{"formula": "Sb₂OSSe", "sg": "C2/m", "case": "sheet, 1-layer", "xc": "HSE06+D3", "calculated minimum direct band gap [eV]": 2.606}